Computed values

At the r2SCAN+rVV10 level, the reaction Si-H + CH3OH → Si-OCH3 + H2 of one molecule with one Si-H bond in amorphous Si36N22C28H54 (SiCN:H, [H] = 39 at.%) (at one 1.49 Å bond picked as typical, with the attacked Si bonded to 1 H, 2 N and 1 C, and the leaving H to 1 Si, at the transition state) (remark: the glass is a bond-switching model) shows an imaginary wavenumber with the rest of the glass held still of 1093 cm-1, a distance from the attacked Si to the leaving H of 1.76 Å, a distance from the attacked Si to the molecule's O of 1.95 Å, a distance from the molecule's O to the transferred H of 1.21 Å and a distance from the leaving H to the transferred H of 1.00 Å. At the r2SCAN+rVV10 level, the reaction Si-CH3 + HCl → Si-Cl + CH4 of one molecule with one Si-CH3 bond in methylated silica glass (SiCOH) with three Si atoms per methyl group (simulation cell Si30C10O55H30) (saddle-point configuration for scission of one 1.83 Å bond selected as typical, 3 O and 1 C on the attacked Si, 3 H and 1 Si on the outgoing C, whose other bonds start at 110°, 110° and 112° to it) (remark: the glass is a bond-switching model) shows an imaginary wavenumber with the rest of the glass held still of 373 cm-1, a distance from the attacked Si to the leaving C of 2.16 Å, a distance from the attacked Si to the molecule's Cl of 2.70 Å, a distance from the molecule's Cl to the transferred H of 1.77 Å and a distance from the leaving C to the transferred H of 1.24 Å.